AlN (aluminum nitride), Zr incorporated on the Al sublattice neighboring Ga incorporated on the Al sublattice, charge 0, spin 1/2, about Cs symmetry, nucleus: Al with 4 N at 1.87 to 1.93 Å, 2.93 Å from the atom with the most spin, mean of 2 alike by r2SCAN on HSE06 geometries (remark: the isotropic part lacks core polarization) → ²⁷Al Fermi contact coupling A_iso 4.69 MHz, ²⁷Al anisotropic hyperfine constant b (A∥ = a + 2b) -0.61 MHz
α-aluminum oxide in #167, O monovacancy neighboring Ga incorporated on the Al sublattice, charge +1, spin 1/2, about C1 symmetry, nucleus: Al with 5 O at 1.78 to 1.96 Å, 2.88 Å from the atom with the most spin by r2SCAN on HSE06 geometries (remark: this charge is never the stable one; the isotropic part lacks core polarization) → ²⁷Al Fermi contact coupling A_iso 12.5 MHz, ²⁷Al anisotropic hyperfine constant b (A∥ = a + 2b) 3.80 MHz
monoclinic ZrO2 in P21/c, Al on Zr's site next to Y on Zr's site, charge -1, spin 1/2, about C1 symmetry, nucleus: Al with 6 O at 1.86 to 2.12 Å, part of the defect, 1.89 Å from the atom with the most spin by DD-PBE0 on HSE06 geometries (remark: this charge is never the stable one; the isotropic part lacks core polarization) → ²⁷Al Fermi contact coupling A_iso -13.3 MHz, ²⁷Al anisotropic hyperfine constant b (A∥ = a + 2b) 0.84 MHz
ordered Hf₀.₅Zr₀.₅O₂ in #7, Ti incorporated on the Hf sublattice neighboring Al incorporated on the Zr sublattice, polar orthorhombic phase, Hf and Zr in alternate (001) planes, charge 0, spin 1/2, about C1 symmetry, nucleus: Al with 6 O at 1.92 to 1.98 Å, part of the defect, 1.97 Å from the atom with the most spin by PBEsol on HSE06 geometries (remark: a lower, rearranged state exists; the isotropic part lacks core polarization) → ²⁷Al Fermi contact coupling A_iso -21.0 MHz, ²⁷Al anisotropic hyperfine constant b (A∥ = a + 2b) 0.67 MHz
monoclinic hafnia in #14, W incorporated on the Hf sublattice neighboring Al incorporated on the Hf sublattice, charge -2, spin 3/2, about C1 symmetry, nucleus: Al with 6 O at 1.86 to 2.18 Å, part of the defect, 3.79 Å from the atom with the most spin by HSE06 (remark: the isotropic part lacks core polarization) → ²⁷Al Fermi contact coupling A_iso 5.99 MHz, ²⁷Al anisotropic hyperfine constant b (A∥ = a + 2b) 0.49 MHz
GaN (gallium(III) nitride), Be incorporated on the Ga sublattice neighboring Al incorporated on the Ga sublattice, charge 0, spin 1/2, about Cs symmetry, nucleus: Al with 4 N at 1.88 to 1.90 Å, part of the defect, 1.89 Å from the atom with the most spin by DD-PBE0 on HSE06 geometries (remark: the isotropic part lacks core polarization) → ²⁷Al Fermi contact coupling A_iso -26.8 MHz, ²⁷Al anisotropic hyperfine constant b (A∥ = a + 2b) 1.11 MHz